First-principles data

Compound	Space group	Case	Functional	Remark	E_surf [J m⁻²]
HgNbO₃(210) slab	Pm-3m	-	r2SCAN	perhaps lowered by a distortion	0.3
CuZn₂GaTe₄(100) slab	I-4	-	r2SCAN	-	0.6
LiLa₄Cu₃O₄Se₄(112) slab	P-42m	-	r2SCAN	-	0.6
NiAg₄Sn₄(11-23) slab	P-6m2	spin-paired calculation	r2SCAN	-	0.8
Pt₂Sc₂O₇(331) slab	Fd-3m	-	r2SCAN	may be polar	1.9
AlAs(21-30) slab	P6₃mc	-	r2SCAN+rVV10	-	1.0
Hf2Hg3N	P-3m1	(0001) surface	r2SCAN	-	0.5
Hf₂Zr₃TaC₃N₃(001) slab	P2/m	-	r2SCAN	-	1.6